First-principles data

PBE predicts that the Li-Cd compound LiCd3 [#221] has a volumetric mass density of 6.878 g/cm^3, a lattice parameter along the a axis of 4.364 Å and an average distance from Cd to its 12 nearest neighbors of 3.086 Å.

MACE-MPA-0 (machine-learned potential) gives the Mg-Lu-Li compound MgLuLi2 [#225] a formation energy of 0.07 eV atom⁻¹.